DFT results

amorphous Hf41Si11N48 with one Hf atom replaced by Zn, averaged over the different sites / PBEsol on r2SCAN geometries (remark: not checked against measurements; a learned potential made the glass; only 2 sites gave a value; sites were chosen for an easy hop of the host's atom) / migration barrier into a neighboring Hf vacancy: 0.25 eV